DFT results

Within HSE06@PBE, rhombohedral ordered K0.5Li0.5BiO3 [R32, #155] (uniaxial [1-100] strain of -3%) is found to have a calculated band gap of 0.83 eV.
tetragonal LiAgSe [P4/nmm, #129] (biaxially strained by +1% in the (001) plane) was studied in PBE0, where its calculated band gap equals 1.79 eV.
monoclinic Al6PAs5 [Pm, #6] (biaxially strained by -1.5% in the (001) plane) was studied in PBEsol, where its calculated band gap equals 1.10 eV.
trigonal Na2TeO [P31m, #157] was studied in HSE06@PBE, where its calculated band gap equals 1.05 eV.
Within PBE0@PBE, monoclinic GaAl5P6 [Cm, #8] is found to have a calculated band gap of 2.88 eV.
Within PBE, monoclinic ordered HfPtS3.5Se0.5 [Cm, #8] is found to have a calculated band gap of 0.59 eV.
Within HSE06, monoclinic ordered YTa0.5Nb0.5O4 [C2, #5] (uniaxial [001] strain of +1.5%) is found to have a calculated band gap of 5.21 eV.
Within PBEsol, cubic IrFeCoSi [F-43m, #216] is found to have a calculated band gap of 0.00 eV.
Within TPSS, tetragonal LaMn2Ge2 [I4/mmm, #139] is found to have a calculated band gap of 0.00 eV.
tetragonal VO (vanadium monoxide) [I4/mmm, #139] (at a pressure of 2 GPa) was studied in RPBE, where its calculated band gap equals 0.00 eV.
rhombohedral AlCdInO4 [R3m, #160] (at a pressure of 7.5 GPa) was studied in r2SCAN, where its calculated band gap equals 1.68 eV.
Within r2SCAN, tetragonal ordered Ba0.5Sr0.5HfO3 [I-42m, #121] is found to have a calculated band gap of 4.40 eV.
Within HSE06, rutile nickel fluoride (biaxially strained by -0.8% in the (001) plane) is found to have a calculated band gap of 6.00 eV. When unstrained NiF2 (P42/mnm) is measured, the band gap is 9.0 eV.
orthorhombic ordered PbZr0.5Ti0.5O3 [Pmm2, #25] (uniaxial [001] strain of +2%) was studied in HSE06, where its calculated band gap equals 3.70 eV.
Within PBE, monoclinic ordered Hf1.5Zr1.5SiO8 [C2, #5] (lattice fixed to that of Hf3Zr3Ti2O16) is found to have a calculated band gap of 3.97 eV.
tetragonal BaMnIrAs2 [I-4m2, #119] was studied in LDA (remark: doubtful: it relaxed to a cell whose proportions differ from the given one's by over 8%), where its calculated band gap equals 0.00 eV.
Within optB88-vdW, monoclinic MoSnTe4 [P2/m, #10] is found to have a calculated band gap of 0.00 eV.
Within HSE06@PBE, Ge2CO2 [I-4m2] (-0.8% biaxial strain in the (001) plane) is found to have a calculated band gap of 2.80 eV.
tetragonal Sr2GaTaO6 (strontium gallium tantalate) [I4/m, #87] (uniaxial [001] strain of -1%) was studied in AM05, where its calculated band gap equals 4.13 eV.
A two-dimensional crystal of HfSeTe (under an in-plane biaxial strain of +2.4%) was studied in HSE06, where its calculated band gap equals 0.56 eV.
Within r2SCAN+rVV10, trigonal BeCl2 (beryllium chloride) [P-3m1, #164] (uniaxial [1-100] strain of +0.8%) is found to have a calculated band gap of 6.43 eV.
baddeleyite-type TiO2 [P21/c] (at 12 GPa) was studied in HSE06, where its calculated band gap equals 3.74 eV. As measured, TiO2 (phase not stated) at ambient pressure has a band gap of 3.0 eV (298 K).
tetragonal PbCdS2 [I4/mcm, #140] (at a pressure of 1.5 GPa) was studied in PBE (remark: doubtful: the gap is so narrow that the bands may be crossed or inverted), where its calculated band gap equals 0.13 eV.
Within HSE06, orthorhombic ordered Sn0.5Si0.5O2 [Cmmm, #65] (at a pressure of 4 GPa) is found to have a calculated band gap of 3.86 eV.
4H-silicon carbide [P63mc, #186] (P63mc (form 2) before relaxation) was studied in HSE06+D4, where its calculated band gap equals 3.17 eV. Measurements on it find a band gap of 3.2 eV (4H, 298 K).
rhombohedral ZnGeCl6 [R-3, #148] was studied in HSE06@PBE, where its calculated band gap equals 2.43 eV.
cubic antiperovskite Ba3NAs was studied in LDA, where its calculated band gap equals 0.00 eV.
Within vdW-DF2, NiMn [R-3m] (remark: doubtful: it relaxed to a cell whose proportions differ from the given one's by over 8%) is found to have a calculated band gap of 0.00 eV. Experimentally, NiMn (L1_0, P4/mmm) has a band gap of 0 eV (a metal, no gap).
orthorhombic ordered Au2S0.5Se0.5 [Amm2, #38] was studied in PW91, where its calculated band gap equals 0.24 eV.
monoclinic InAl5P6 [Cm, #8] (lattice fixed to that of GaAl5P6) was studied in rSCAN, where its calculated band gap equals 2.10 eV.
trigonal HfSi4C5 [P3m1, #156] (lattice fixed to that of GeSi4C5) was studied in r2SCAN, where its calculated band gap equals 1.31 eV.
Within HSE06@PBE, trigonal ordered WS1.5Se0.5 [P3m1, #156] (biaxially strained by -0.5% in the (0001) plane) is found to have a calculated band gap of 1.28 eV.